Calculated properties

r²SCAN run on Be5Si2N6 (#51) finished: Debye sound velocity = 8.78 km s⁻¹, fastest elastic wave speed in any crystal direction = 13.67 km s⁻¹, min. single-crystal sound speed (all directions) = 6.43 km s⁻¹, acoustic impedance Z (polycrystal) = 39.7 MRayl, Cahill minimum thermal conductivity κ_min at 300 K = 1.88 W/m-K
r2SCAN+U run on NiMn(BO3)2 (#148) finished: Debye sound velocity = 5.38 km s⁻¹, fastest elastic wave speed in any crystal direction = 9.87 km s⁻¹, min. single-crystal sound speed (all directions) = 4.09 km s⁻¹, acoustic impedance Z (polycrystal) = 38.5 MRayl, Cahill minimum thermal conductivity κ_min at 300 K = 1.68 W/m-K
r²SCAN run on RaPbF6 (#148) finished: Debye sound velocity = 1.91 km s⁻¹, fastest elastic wave speed in any crystal direction = 3.85 km s⁻¹, min. single-crystal sound speed (all directions) = 1.30 km s⁻¹, acoustic impedance Z (polycrystal) = 22.1 MRayl, Cahill minimum thermal conductivity κ_min at 300 K = 0.56 W/m-K
r2SCAN+rVV10 run on Cs3AlBi2 (#14) finished: Debye sound velocity = 1.21 km s⁻¹, fastest elastic wave speed in any crystal direction = 2.14 km s⁻¹, min. single-crystal sound speed (all directions) = 0.83 km s⁻¹, acoustic impedance Z (polycrystal) = 10.0 MRayl, Cahill minimum thermal conductivity κ_min at 300 K = 0.18 W/m-K
r²SCAN run on Li2Ca8O9 (#166) finished: Debye sound velocity = 5.50 km s⁻¹, fastest elastic wave speed in any crystal direction = 8.31 km s⁻¹, min. single-crystal sound speed (all directions) = 4.89 km s⁻¹, acoustic impedance Z (polycrystal) = 26.7 MRayl, Cahill minimum thermal conductivity κ_min at 300 K = 1.38 W/m-K
r²SCAN run on Li2MgCrRe2B6P12 (#8) finished: Debye sound velocity = 4.79 km s⁻¹, fastest elastic wave speed in any crystal direction = 7.82 km s⁻¹, min. single-crystal sound speed (all directions) = 3.70 km s⁻¹, acoustic impedance Z (polycrystal) = 33.3 MRayl, Cahill minimum thermal conductivity κ_min at 300 K = 1.25 W/m-K
r²SCAN run on NaCaTi2W2Co4GeAs5 (Pm) finished: Debye sound velocity = 3.14 km s⁻¹, fastest elastic wave speed in any crystal direction = 5.56 km s⁻¹, min. single-crystal sound speed (all directions) = 2.54 km s⁻¹, acoustic impedance Z (polycrystal) = 36.7 MRayl, Cahill minimum thermal conductivity κ_min at 300 K = 0.81 W/m-K
r²SCAN run on CaFeN (#123) (remark: metallic, and in good metals electrons carry most of the heat) finished: Debye sound velocity = 4.16 km s⁻¹, fastest elastic wave speed in any crystal direction = 10.79 km s⁻¹, min. single-crystal sound speed (all directions) = 3.14 km s⁻¹, acoustic impedance Z (polycrystal) = 26.2 MRayl, Cahill minimum thermal conductivity κ_min at 300 K = 1.09 W/m-K
r2SCAN+U+rVV10 run on NiGaAlO4 (#74) finished: Debye sound velocity = 4.88 km s⁻¹, fastest elastic wave speed in any crystal direction = 8.65 km s⁻¹, min. single-crystal sound speed (all directions) = 3.65 km s⁻¹, acoustic impedance Z (polycrystal) = 44.4 MRayl, Cahill minimum thermal conductivity κ_min at 300 K = 1.52 W/m-K
r²SCAN run on BiAsO4 (I41/amd) finished: Debye sound velocity = 2.48 km s⁻¹, fastest elastic wave speed in any crystal direction = 6.58 km s⁻¹, min. single-crystal sound speed (all directions) = 1.16 km s⁻¹, acoustic impedance Z (polycrystal) = 33.9 MRayl, Cahill minimum thermal conductivity κ_min at 300 K = 0.82 W/m-K
r²SCAN run on Ta9Ir8AuGa2Ge7 (I-4m2) finished: Debye sound velocity = 2.73 km s⁻¹, fastest elastic wave speed in any crystal direction = 5.02 km s⁻¹, min. single-crystal sound speed (all directions) = 2.07 km s⁻¹, acoustic impedance Z (polycrystal) = 66.0 MRayl, Cahill minimum thermal conductivity κ_min at 300 K = 0.72 W/m-K
r²SCAN run on Lu3HfPt4Sn4 (#121) (remark: metallic, and in good metals electrons carry most of the heat) finished: Debye sound velocity = 2.18 km s⁻¹, fastest elastic wave speed in any crystal direction = 3.92 km s⁻¹, min. single-crystal sound speed (all directions) = 1.90 km s⁻¹, acoustic impedance Z (polycrystal) = 46.3 MRayl, Cahill minimum thermal conductivity κ_min at 300 K = 0.52 W/m-K
r²SCAN run on K2CuVSe2S2 (#43) finished: Debye sound velocity = 1.99 km s⁻¹, fastest elastic wave speed in any crystal direction = 4.88 km s⁻¹, min. single-crystal sound speed (all directions) = 1.41 km s⁻¹, acoustic impedance Z (polycrystal) = 11.0 MRayl, Cahill minimum thermal conductivity κ_min at 300 K = 0.43 W/m-K
r²SCAN run on K6NaCaSc(CN2)6 (#160) finished: Debye sound velocity = 2.74 km s⁻¹, fastest elastic wave speed in any crystal direction = 6.35 km s⁻¹, min. single-crystal sound speed (all directions) = 1.73 km s⁻¹, acoustic impedance Z (polycrystal) = 12.5 MRayl, Cahill minimum thermal conductivity κ_min at 300 K = 0.84 W/m-K
r2SCAN+U run on CrIr2V3O12 (#44) finished: Debye sound velocity = 3.36 km s⁻¹, fastest elastic wave speed in any crystal direction = 6.33 km s⁻¹, min. single-crystal sound speed (all directions) = 2.58 km s⁻¹, acoustic impedance Z (polycrystal) = 33.1 MRayl, Cahill minimum thermal conductivity κ_min at 300 K = 1.07 W/m-K
r²SCAN run on LuVIr2Sb2 (I-42d) finished: Debye sound velocity = 2.68 km s⁻¹, fastest elastic wave speed in any crystal direction = 4.62 km s⁻¹, min. single-crystal sound speed (all directions) = 2.36 km s⁻¹, acoustic impedance Z (polycrystal) = 53.3 MRayl, Cahill minimum thermal conductivity κ_min at 300 K = 0.65 W/m-K